First-principles data

At the r²SCAN level, amorphous Ga-Sn-Zn-O (Ga:Sn:Zn = 1:2:4) (remark: a learned potential made the glass; not checked against measurements) shows a population of 4-fold Ga sites as a share of all Ga of 60 %, a population of 5-fold Ga sites as a share of all Ga of 38 % and a population of 6-fold Ga sites as a share of all Ga of 2 %.